CuPt-ordered GaAs0.5P0.5 (space group R3m)
functional: DFT (r2SCAN)
lattice contribution to the thermal conductivity at 300 K, maximized over direction (Boltzmann equation, r2SCAN functional): 43.44 W m-1 K-1

tetragonal ordered Cd0.2Zn0.8Te (space group I-4), temperature: 300
functional: Boltzmann equation in r²SCAN
κl,avg at T = 300 K (r²SCAN): 8.07 W m-1 K-1
smallest eigenvalue of the κL tensor at 300 K (r2SCAN-BTE): 7.61 W m-1 K-1
κL anisotropy (max/min) at 300 K from the r²SCAN phonon BTE: 1.09
average relative linewidth ⟨Γ/ω⟩ at 300 K from the r2SCAN phonon Boltzmann equation: 1.08 %
fractional contribution of intermode tunnelling to κph at T = 300 K from the phonon Boltzmann equation in r2SCAN: 1.41 %

orthorhombic FePd5 (space group Cmmm)
functional: DFT (r2SCAN)
ρ: 11.16 g/cm^3
formation energy with respect to competing phases: -4 meV atom⁻¹
crystal binding energy relative to isolated atoms: 4.33 eV per atom
density of states at the Fermi level: 0.69 per eV per atom

La3FeO6 (space group Cmc21)
functional: r²SCANh
remark: the magnetic order is undecided
net spin moment: 0.50 μ_B/atom